Ga4AlSb5 in I-4m2 by AM05 => calculated E_g 0.21 eV; vs observed: Al0.2Ga0.8Sb (alloy, F-43m): band gap 0.94 eV (300 K, cast ingot, p-type 8.6e17 to 2.8e18 cm-3, optical)
Ba1 Ca1 Mg1 Te3 in Cmcm, under biaxial strain of -1.5% in the (100) plane by HSE06 => calculated E_g 2.15 eV
MnPdNi2 in C2/m by HSE06 (remark: doubtful: it relaxed to a cell whose proportions differ from the given one's by over 8%) => calculated E_g 0.00 eV
Ca2 P2 Sr1 in P3̄m1 by r2SCAN => calculated E_g 1.99 eV
Se1 Zr2 in P6₃/mmc, under biaxial strain of +0.5% in the (112̄0) plane by TPSS => calculated E_g 0.00 eV
Ga3 Pd2 Sc3 Si1 in P6̄2m by HSE06 => calculated E_g 0.00 eV
As1 Mg2 Na2 Sb1 in P4/nmm, periodic 2/2 multilayer by CAM-B3LYP => calculated E_g 4.16 eV
Ba1 Bi2 O4 in C2/m, under 6 GPa pressure by rVV10 => calculated E_g 2.13 eV
Ba2 Nb1 O6 Rh1 in Fm3̄m by HSE06 => calculated E_g 2.87 eV
Al1 In1 O6 Y2 in Cm by HSE06 => calculated E_g 4.34 eV
Li2SnGeTe4 in Fmm2 by HSE06 => calculated E_g 0.40 eV
Cd4SSe3 in Pmn21, at 4.5 GPa by HSE06 => calculated E_g 1.87 eV
cubic dicalcium silicide, uniaxial [001] strain of +1.5% by PBEsol => calculated E_g 0.41 eV; vs observed: unstrained Ca2Si (Pnma): band gap 0.9 eV (298 K)
Cu5 Pd3 in Cmmm by HSE06 => calculated E_g 0.00 eV
Al1 As1 In2 P2 in I4̄m2 by MS2 => calculated E_g 1.31 eV
Cl6 Cu2 In1 Tl1 in R3̄, under 1 GPa pressure by HSE06 => calculated E_g 3.03 eV